DFT results

| Compound | Symmetry | System | Theory | Remark | Result | lab value |
|---|---|---|---|---|---|---|
| Si at the Σ11 (113)[1-10] symmetric tilt grain boundary in fcc Ir | - | substituting for Ir, 2.72 solute atoms per nm² | r2SCAN | - | shortest Si–Ir interatomic distance 2.44 Å; Bader charge qB of the Si impurity 1.13 e; increase in normal expansion over the pure, solute-free grain boundary -0.05 Å | - |
| cubic niobium | Im-3m | freestanding 1.83 nm (100) film, 11 monolayers | RPBE on rescaled r²SCAN geometries | not checked against measurements | per-atom excess energy E_exc vs. bulk (0 K) 0.267 eV per atom; surface excess energy based on nominal area at 0 K 2.11 J/m2 | - |
| amorphous ZrO2 sandwiched between TiN(001) electrodes with 5.2 additional O atoms/nm² | - | N atom (bonded to 5 Ti at 2.12 to 2.15 Å and 1 Zr at 2.64 Å; in the electrode's outer plane) in a stack | PBEsol ΔSCF on r²SCAN geometries | atoms' shifts narrowly missed their lab check; one small model of the interface | N 1s core-electron binding energy (CEBE) from the Fermi level, with one-line calibration to experiment 396.91 eV; N 1s core-level shift relative to the mean binding energy inside the electrode -0.57 eV; nitrogen 1s binding energy shift excluding final-state screening, measured from the average line inside the electrode -0.48 eV; N 1s ΔBE (screening contribution, vs. electrode-interior average) -0.09 eV | - |
| bare Mo(110) | - | reaction MoOF4 → MoF4* + O* at a full inhibitor layer of butanethiol (bound by BuSH → C4H9S* + ½ H2; 5.9 per nm²), less one molecule per cell,, 1.54 nm² cell | optB88-vdW//r²SCAN+rVV10 | not checked against measurements; the inhibitors move aside, over an unknown barrier | reaction energy from the separated reactants to the adsorbed products -3.07 eV | - |
| bare Ru(0001) surface | - | reaction [C5H6O2]H* + RuCpEt(CO)2 → [C5H6O2]Ru(C5H5)(CO)2* + C2H6 (RuCpEt(CO)2 = dicarbonyl(cyclopentadienyl)(ethyl)ruthenium) at a full inhibitor layer of acetylacetone (enol) (bound by Hacac → C5H7O2* + ½ H2; 2.5 per nm²), in-plane cell area 1.57 nm², pressure of the gas 10 Pa | transition-state theory on r²SCAN+rVV10 | not checked against measurements; an upper limit; assumes that the by-product leaves freely; the final products' energy is unknown; with estimated vibrations | log10 of the site-normalised net rate (s⁻¹) at 150 °C, parallel reactions not considered -17.4; log10 of the site-normalised net rate (s⁻¹) at 250 °C, parallel reactions not considered -14.6; log10 of the site-normalised net rate (s⁻¹) at 350 °C, parallel reactions not considered -12.7 | - |
| Ge(100) (2×1) reconstructed surface with every dimer atom capped by one H | - | PCl3 adsorbed, in-plane cell area 1.28 nm² | transition-state theory on ωB97M-V//r²SCAN+rVV10 | not checked against measurements | log10 of the rate coefficient for molecular desorption in s⁻¹ at 150 °C 12.4 | - |
| aqueous conversion of [Fe(CN)(H2O)5]²⁺ (octahedral, sextet, ligand bound by 1 C) to [Fe(HCN)(OH)(H2O)4]²⁺ (octahedral, sextet, ligand bound by 1 N, protonated at C) | - | balanced by liquid water; ligand, in any protonation state: cyanide | ωB97M-V/SMD//B3LYP-D4 with 12 explicit outer waters and a learned potential's vibrations | not checked against measurements; unsure by about 10 kJ/mol; a structure keeps a stray imaginary mode | change in standard Gibbs free energy at 25 °C 19.0 kJ/mol | - |
| cubic silicon | Fd-3m | interstitial Cr at the perfect 60° dislocation, Burgers vector 1/2⟨110⟩, line along ⟨110⟩, glide plane (111), core structure: glide set, with a 5/7 ring and its core atoms paired along the line, one defect per 15.4 Å of line | HSE06 on r²SCAN geometries | not checked against measurements | equilibrium charge state q at the dislocation core for EF = E_VBM + Eg/2 1 e; most stable charge state in the bulk with the Fermi level at mid-gap 1 e | - |
| L21 Ni2HfAl | - | - | PBEsol + Boltzmann transport with electron-phonon scattering | the same calculation in r2SCAN missed its lab check | electron-phonon resistivity ρe-ph at T = 295 K 35.6 μΩ cm; phonon-limited electron mean free path at 295 K, calculated as ρλ divided by the phonon-limited resistivity 2.61 nm | - |
| W | Im-3m | under a constant hydrostatic pressure of 4 GPa | PBEsol | - | lattice constant a 3.141 Å | W (bcc, Im-3m) at ambient pressure: a = 3.165 Å (298 K, average of several determinations, X-ray diffraction) |
| an isolated pair of neutral Mn atoms | - | lowest electronic state found, head-on collision, by centre-of-mass energy | scalar-relativistic r²SCAN | not checked against measurements | turning-point distance for a collision energy of 1 eV 1.943 Å; turning-point distance for a collision energy of 3 eV 1.535 Å; turning-point distance for a collision energy of 10 eV 1.271 Å; turning-point distance for a collision energy of 30 eV 1.095 Å; turning-point distance for a collision energy of 100 eV 0.885 Å; turning-point distance for a collision energy of 300 eV 0.691 Å | - |
| the aqueous cleavage of the Ge-H bond of GeH(GeH3)2-H (a cluster model of germanium) by water (helped by NH3) | - | 3 further explicit waters, etchant at 1 mol/L, direct path with no adduct | LC-ωPBE-D3(BJ)/SMD//B3LYP-D4 | this method missed its lab check; the change with temperature is unreliable; ωB97M-V's barriers for Ge and SiGe are far above those from measured etch rates | decadic logarithm of the Eyring–Polanyi rate per bond in s⁻¹ at 80 °C with etchant at 1 mol dm⁻³ -10.3 | - |
| amorphous InGaZnO4 | - | reaction Ga-O + H2 → Ga-H + H-O of one molecule with one Ga-O bond, at one 1.86 Å bond picked as typical, with the attacked Ga bonded to 4 O, and the leaving O to 2 Ga, 1 Zn and 1 In at angles of 83°, 98° and 116° to the bond, in the product | r²SCAN+rVV10 | a learned potential made the glass; other bonds change too; reducing the cations instead may be far more favourable; the attacked bond doesn't fully break | d(Ga–O) between the attacked and leaving atoms 1.96 Å; r(Ga_attacked–H_mol) for the molecule's attacking atom 1.54 Å; H–H separation between the attacking and transferring atoms of the molecule 3.31 Å; distance of the transferred hydrogen atom from the leaving oxygen atom 1.02 Å | - |
| thermal Rh ALD on Rh(111) with [Rh(hfac)(CO)2] as precursor and O2 as co-reactant | - | doses: 10 Pa for 2 s then 100 Pa for 10 s, with 5 s purges, hfac: hexafluoroacetylacetonate | a mean-field microkinetic model on r²SCAN+rVV10//rev-vdW-DF2 (worse than guessing on published processes) | this model missed its lab check; the model has no sink for the precursor's carbon, so any that stays limits growth; the slab's lower magnetic state isn't used; no growth of Rh, with solid C favoured; that may be false, as this functional puts deposition too far uphill | net growth per cycle (GPC) of Rh at 100 °C 0.00 atoms/nm² | - |
| bare Pt(111) surface | - | MoOF4 adsorbed, in-plane cell area 1.07 nm² | transition-state theory on rev-vdW-DF2//r²SCAN+rVV10 | this method missed its lab check on desorption; its electronic state is in doubt | log10 of the rate coefficient for molecular desorption in s⁻¹ at 150 °C 12.6 | - |
| aqueous Si(OSiH3)(OH)2-OSiH3 + HF reaction (Si–O cleavage, SiO2 cluster model) | - | 3 additional explicit water molecules, 1 M etchant, associative mechanism | r²SCAN-D4/SMD//B3LYP-D4 | this method missed its lab check | ΔGRC relative to isolated reactants (T = 25 °C) 9.0 kJ/mol; ΔG(separated reactants → TS1) for Si-F formation with 2 H transfers at 25 °C 48.2 kJ/mol; ΔG of the first intermediate (adduct) vs. separated reactants at 25 °C 35.5 kJ/mol; free energy of intermediate 2 (an adduct) with respect to the isolated reactants at 25 °C 39.9 kJ/mol; G_rel of the 3rd TS (Si-O bond-breaking step, T = 25 °C, zero at isolated reactants) 43.7 kJ/mol; relative Gibbs energy of the post-reaction complex (25 °C, separated reactants as zero) 8.5 kJ/mol | - |
| transition state 1 of the Si(OH)3-NHSiH3 + HF2⁻ reaction in water (Si-N cleavage, silicon nitride cluster model) | - | 3 further explicit waters, etchant at 1 mol/L, associative path; at this point: Si-F forms and H transfer | B3LYP-D4/C-PCM | - | Si–N(leaving group) distance 1.714 Å; imaginary frequency magnitude 146 1/cm; forming Si–F bond distance 2.211 Å; angle between the incoming and leaving groups at the reaction center 79 deg | - |
| amorphous Ga-Zn mixed oxide with a molar Ga-to-Zn ratio of 5:1 | - | O atom (bonded to 2 Ga and 1 Zn; 2.85 Å from the defect) at an O vacancy holding one H (charge +1; as H on metal; the missing O was bonded to 3 Ga; nearest metals Ga at 1.7 Å, Ga at 1.8 Å, Ga at 2.2 Å, Ga at 3.5 Å and Ga at 3.5 Å) | HSE06 on r²SCAN geometries | such values missed their lab check; a learned potential made the glass | ¹⁷O NMR quadrupolar coupling parameter C_Q 5.18 MHz | - |
| reaction Al(CH3)* → Al* + CH3* on Al-terminated Al3Ti(110) | - | - | RPBE//rev-vdW-DF2 | this method puts whole depositions too far uphill | energy change of the surface reaction, each species adsorbed on its own 0.55 eV | - |
| OsSi | Pm-3m | Os on Si's site paired with one Si vacancy | r2SCAN | this method missed its lab check on diffusion in compounds; uses lower magnetic states in which it wasn't relaxed | diffusion barrier 2.01 eV; activation energy for diffusion (formation + migration), stoichiometric crystal at 300 °C 6.92 eV | - |
| the gas-phase dissociative ionization e⁻ + BH3(AsH3) → BH2(AsH3)⁺ + H + 2 e⁻ | - | - | r²SCAN-D4//ωB97X-D3(BJ) | not checked against measurements | Eth (thermochemical, 0 K) 10.62 eV | - |
| SiHCl(a) → SiH(a) + Cl(a) on the Si-terminated (111) face of TiSi2, Strukturbericht C54 | - | - | RPBE//rev-vdW-DF2 | not checked against measurements | energy change of the surface reaction, each species adsorbed on its own 0.33 eV | - |
| NH3/amorphous Al2O3 adsorption system with a bare substrate | - | 0.90 intact molecules per nm² | r²SCAN+rVV10 | not checked against measurements; one small patch, and a learned potential made the glass | binding energy to the surface (negative if bound) -1.61 eV | - |
| monoclinic hafnium tetrabromide | C2/c | - | r²SCAN+rVV10//rev-vdW-DF2 | has imaginary modes; on a k-mesh that can miss the band edges | calculated VBM–CBM gap 3.4 eV | - |
| 2H-aluminum nitride | - | C atom occupying a N lattice site neighboring the H interstitial, charge +1, spin 1/2, about Cs symmetry, nucleus: N with 4 Al at 1.85 to 1.92 Å, 3.09 Å from the atom with the most spin, mean of 2 alike | HSE06 | - | a_iso(¹⁴N) 3.41 MHz; nitrogen-14 anisotropic hyperfine parameter (A∥ − a)/2 2.52 MHz; ¹⁴N NQCC 0.26 MHz; electric field gradient asymmetry parameter 0.75; net spin within the atom's Voronoi cell 0.044 electrons; Ns↑ − Ns↓ in the atom's PAW sphere 0.002 electrons | - |
| (Zn, Ti)-codoped w-Al0.67Sc0.33N with Zn on 4.17% and Ti on 4.17% of cation sites | - | zero external stress, random alloy modelled by one Al28Sc16Ti2Zn2N48 SQS, no domain walls | r2SCAN | the same calculation in r2SCAN+rVV10 missed its lab check | piezoelectric coefficient d33 24.4 pm/V; piezoelectric coefficient d31 -8.7 pm/V; piezoelectric coefficient d15 -2.2 pm/V; d33,f (clamped film, along c) 12.90 pm/V | - |
| D022 Al3V | I4/mmm | (100) top surface, current along [010], single crystal with fully diffuse surfaces, D022 structure | r²SCAN + a Boltzmann size-effect model | not checked against measurements; its bulk resistivity comes from a calculation that missed its lab check | 295 K resistivity of a square nanowire, 5 nm × 5 nm cross-section 293 μΩ cm; 295 K resistivity of a square nanowire, 10 nm × 10 nm cross-section 173 μΩ cm; 295 K resistivity of a square nanowire, 20 nm × 20 nm cross-section 109 μΩ cm | - |
| one Na atom on free-standing monolayer 1T-ZrS2 with two S vacancies, one in each face and as close as they can be | - | - | RPBE on r²SCAN+rVV10 geometries | the same calculation in r2SCAN+rVV10 missed its lab check; the empty opening is metastable; a site away from the opening is lower | E_ads at the most favorable site, referenced to the isolated atom, positive for binding 2.23 eV; lowest-energy-site energy with respect to an adatom on the pristine monolayer 0.01 eV | - |
| amorphous InGaZnO4 capped with amorphous Al2O3 | - | O atom (bonded to 3 Al at 1.80 to 1.98 Å; 4.7 Å from the defect's centre; 1.2 Å into the amorphous Al2O3 from the interface) at an O vacancy (charge +2; 2.0 Å into the amorphous Al2O3 from the interface) in a stack | r²SCAN ΔSCF on HSE06 geometries | atoms' shifts narrowly missed their lab check; one small model of the interface; includes a wider rearrangement of the stack; the band offset between the layers probably has the wrong sign; not converged with the cell's size | O 1s CLS vs. mean BE inside defect-free a-InGaZnO4 1.26 eV | - |
| clean NiAl(110) | - | Cl atom (bonded to In) of intact adsorbed InCl3, adsorbate coverage of 1.08 per nm² | r²SCAN on r²SCAN+rVV10 geometries | - | ground-state Bader charge of Cl -0.56 e | - |
| amorphous In-Ga-Zn oxide (In:Ga:Zn = 4:1:1) | - | Ga atom (bonded to 4 O at 1.82 to 1.90 Å), defect-free, quenched sample 3 | r²SCAN with semicore states | such values missed their lab check; a learned potential made the glass | NQCC C_Q for Ga-71 18.2 MHz | - |
| cleavage of the Y(OH)2–OH bond in gas-phase Y(OH)3 | - | - | ωB97M-V//ωB97X-D3(BJ) | not checked against measurements | bond dissociation energy at 0 K 5.35 eV | - |